Calculated properties

PET-MAD, harmonic, on a structure that the potential relaxed and DFT didn't run on As6 Ge3 S1 [C2/m] finished: minimum optical mode frequency at Γ from a machine-learning force field (MLFF, imaginary modes negative) = 14 1/cm, highest Γ-point phonon frequency without LO-TO splitting (machine-learning potential) = 360 1/cm, minimum phonon frequency over cell-doubling q-points with a machine-learned interatomic potential (negative values denote imaginary frequencies) = 10 1/cm, most negative phonon frequency (MLIP, 0 if no imaginary modes) = 0 1/cm, maximum phonon frequency (machine-learning potential) = 360 1/cm, mean phonon frequency ⟨ω⟩ (MLIP) = 171 1/cm
r2SCAN+rVV10 run on zirconium diphosphide (ZrP2) [Pnma] finished: computed electronic band gap = 0.0 eV
r2SCAN+rVV10 run on Ag1 In1 Te4 Zr1 [C2] finished: enthalpy of formation = -0.5 eV atom⁻¹
r2SCAN+rVV10 run on Bi3 Sb5 Se9 Te3 [P21/m] finished: atomic volume = 30 Å³/atom